Calculated properties

## monoclinic C2H2BrN3Zn in No. 14
r²SCAN+rVV10 results
density of states effective mass of holes: 11 m0
NV (300 K): 8.6e+20 per cm³
E(VB) − E(VB−1): 0.00 eV

## orthorhombic Br4Er4O3 in No. 25
r²SCAN+rVV10 results
density of states effective mass of holes: 4.3 m0
NV (300 K): 2.2e+20 per cm³

## monoclinic Na4GeSe4·14H2O in No. 5
r²SCAN+rVV10 results
density of states effective mass of holes: 17 m0
NV (300 K): 1.8e+21 per cm³
E(VB) − E(VB−1): 0.01 eV

## MnBr3 in P-1
r²SCAN+U+rVV10 results
density of states effective mass of holes: 11 m0
NV (300 K): 8.9e+20 per cm³
ΔE to next VB (same spin): 0.10 eV

## PdTeIBr in P-1
r²SCAN+rVV10 results
density of states effective mass of holes: 1.8 m0
NV (300 K): 6.2e+19 per cm³
E(VB) − E(VB−1): 0.14 eV

## HgTcF6 in C2/m
r²SCAN+rVV10 results
density of states effective mass of holes: 19 m0
NV (300 K): 2.1e+21 per cm³
ΔE to next VB (same spin): 0.00 eV

## monoclinic AsBiO3 in No. 14
r²SCAN+rVV10 results
density of states effective mass of holes: 1.6 m0
NV (300 K): 5e+19 per cm³
E(VB) − E(VB−1): 0.16 eV

## monoclinic C6H5N2NaO6 in No. 5
r²SCAN+rVV10 results
density of states effective mass of holes: 6.8 m0
NV (300 K): 4.5e+20 per cm³
E(VB) − E(VB−1): 0.00 eV